Tutton salt Tl2Mg(SO4)2·6H2O: calculated and measured properties

Density
- calculated, r2SCAN meta-GGA: 3.6 g/cm³
- expt.: 3.573 g/cm³ (293 K)